Calculated properties

Compound  Symmetry  Method  Result
BaPtZn₃  Imma  DFT (r2SCAN)  reflectivity at 450 nm 42 %; reflectivity at 550 nm 43 %; reflectivity at 633 nm 44 %; reflectivity at 650 nm 45 %
CaGeS₂  Pmc2₁  DFT (r2SCAN)  electron effective mass m_n* (density of states) 0.33 m_0; conduction band effective density of states N_c at room temperature 4.7e+18 cm⁻³; ΔE to next CB 0.49 eV; valence-band hole effective mass 0.55 m_0; density of states effective mass of holes 0.78 m_0; valence band effective density of states N_v at room temperature 1.7e+19 cm⁻³
CaSiTeO₆  P312  DFT (r2SCAN)  ab-plane hole mass 9.3 m_0; m_h* along c 4.5 m_0
CaNiCu₂  R3̄m  DFT (r2SCAN)  DOS at the Fermi level 0.50 per eV per atom